Computed values

trigonal silver dicyanamide (AgC₂N₃), +4.5% shear strain between [0001] and [11-20]
functional: WC
calculated band gap Eg: 3.13 eV

Hf₃S₄Te₂ in P3m1
functional: r2SCAN
DOS near EF (about ±0.2 eV): 0.188 states/eV per atom

HgLi₂SeSnTe₃ in Cm, +0.8% uniaxial strain along [010]
functional: GW (G0W0 from r2SCAN)
calculated min. direct gap: 1.476 eV

AlB₄Zr in Pmma, 2 + 2 superlattice
functional: r2SCAN
DOS near EF (about ±0.4 eV): 0.153 states/eV per atom

Co₂Cu₂NiPt in P4/mmm, +1% biaxial strain in the (001) plane
functional: OFR2
atomic volume: 11.7 Å3/atom

MgNiIn in I4mm
functional: r2SCAN
atomic volume: 16.6 Å3/atom

AlLa₂Zn₃ in Cm, on the lattice of Y2Zn3Al
functional: HSE06
DOS near EF (about ±0.2 eV): 0.561 states/eV per atom

BaCu₂ in P6/mmm
functional: PBEsol
elastic stiffness coefficient c13: 32.10 GPa
elastic stiffness coefficient c33: 58.87 GPa
elastic stiffness coefficient c44: 22.68 GPa
Voigt-Reuss-Hill Poisson ratio ν_VRH: 0.305
polycrystalline longitudinal sound velocity: 3.424 km s⁻¹
vt (polycrystal): 1.813 km s⁻¹